Crystal & System & Theory & Remark & Result \\
\hline
rutile-phase TiO$_2$ doped substitutionally with 1 La in place of Ti and interstitially with 1 Li per 16 formula units & lowest arrangement found, stress-free, space group P1, the ideal rutile cell's axes a ≤ b, single domain at 0 K and fixed strain & r²SCAN+rVV10 with PBEsol's Born charges and ε∞ & this method missed its lab check; the rutile cell is partly reconstructed; the rutile cell can't hold a distortion that may lower it; undoped rutile TiO2 comes out much too soft & dielectric constant along c between fields of ±1 MV/cm 188; induced polarization at 1 MV/cm in the stiffer direction along the c axis 16.00 μC/cm²; stored energy density U for a 1 MV/cm field in the less polarizable sense of the c axis 7.76 J/cm³; induced polarization P$_{ind}$ at E = 1 MV/cm (along c, softer polarity) 17.13 μC/cm²; energy storage density at 1 MV/cm in the softer direction along the c axis 8.41 J/cm³ \\
anatase TiO$_2$:Y,P (1 Y and 1 P at Ti sites, 16-formula-unit cell) & lowest arrangement found, stress-free, space group Pm, the ideal anatase cell's axes a ≤ b, single domain at 0 K and fixed strain & DFT (PBEsol) & the same calculation in r2SCAN+rVV10 missed its lab check; the cell is polar, so this may be a frozen ferroelectric's response & differential permittivity along a averaged over fields from −1 to +1 MV/cm 61.5; dielectric polarisation induced along a by a 1 MV cm⁻¹ field 5.36 μC/cm²; stored energy density at 1 MV/cm along a 2.37 J/cm³ \\